DFT results

crystal  symmetry  system  method  remark  classical (100) in-plane migration barrier (no ZPE) [eV]  energy barrier to diffusion parallel to the (100) plane with zero-point vibrational energy from r2SCAN [eV]
rhodium silicide (RhSi)  Pnma, #62  diffusion of interstitial I, host Si pushed off its site and replaced by I in the relaxed initial state  PBEsol on rescaled r2SCAN geometries  not checked against measurements; the lowest interstitial has a host atom off its site, which may take a high barrier to reach; the small cell strains the interstitial, raising its energy; the small cell strains the saddle, raising its energy; a lower path may have been missed  2.68  2.67